We ran DFT-PBEsol on a single ruthenium adatom on the (111) surface of platinum with quarter-monolayer chlorine coverage (remark: a lower site may have been missed; it has partly or wholly broken a bond of the surface; functionals disagree on its spin; the clean slab's structure differs between functionals; the added element's arrangement is assumed) and found that its d_min(adatom–Cl) at the saddle point of the lowest-energy hopping path is 2.20 Å, its adatom z coordinate at the saddle point of the easiest hop, with the clean surface's topmost atom at z = 0 is 0.27 Å, its Bader partial charge at the lowest-barrier hop's transition state is 0.86 e and its magnitude of the adatom's Hirshfeld spin moment at the transition state of the lowest-barrier hop is 0.15 Bohr magnetons.